DFT results

We ran r²SCAN on an O atom (neighbours Ga at 1.91 Å (which has 4 O), In at 2.21 Å (4 O), In at 2.33 Å (6 O), In at 2.42 Å (6 O); 1.95 Å from the defect) at an O vacancy (charge +2; the missing O was bonded to 3 In and 1 Zn; nearest metals In at 2.2 Å, Zn at 2.3 Å, In at 2.4 Å, In at 2.6 Å and Ga at 3.1 Å) in amorphous InGaZnO4 (remark: such values missed their lab check; a learned potential made the glass; the sign means little, as η is near 1) and found that its ¹⁷O QCC (C_Q) is -1.53 MHz and its electric field gradient asymmetry parameter is 0.84.